Calculated properties

HfMnF₆ [R3̄] was studied in RPA@PBEsol (remark: doubtful: it includes the strain energy of another functional's geometry), where its formation enthalpy equals -3.45 eV per atom.
Sn₂Os₃Nb₂ [R3m] was studied in HSE06, where its formation enthalpy equals -0.26 eV per atom.
AlNaGeO₄ [I4̄] was studied in SCAN+rVV10, where its formation enthalpy equals -2.49 eV per atom.
La4Pt [P2/m] was studied in PET-OMat-S (machine-learned potential), where its formation enthalpy equals -0.41 eV per atom.
Cd₄TeO₃ [P4̄3m] was studied in vdW-DF-cx (remark: doubtful: it includes the strain energy of another functional's geometry), where its formation enthalpy equals -0.74 eV per atom.
AuCa₄ [Pm3̄m] was studied in r²SCAN, where its formation enthalpy equals -0.33 eV per atom.
Within PBEsol, half-Heusler CuMgSb [F4̄3m] is found to have a formation enthalpy of -0.29 eV per atom.
GaBa₂K₂BO₆ [Cm] was studied in PBEsol+D3(BJ) (remark: doubtful: it includes the strain energy of another functional's geometry), where its formation enthalpy equals -2.22 eV per atom.
Al₂TeSBr₂ [P1̄] was studied in SCAN+rVV10, where its formation enthalpy equals -1.14 eV per atom.
Cu₇Si [Fm3̄m] was studied in HSE06, where its formation enthalpy equals -0.04 eV per atom.
AlGaBAs₃ [P3m1] was studied in r²SCAN, where its formation enthalpy equals -0.20 eV per atom.
SnZrTe₄ [P3m1] was studied in SevenNet-0 (machine-learned potential) (remark: doubtful: it includes the strain energy of another functional's geometry), where its formation enthalpy equals -0.52 eV per atom.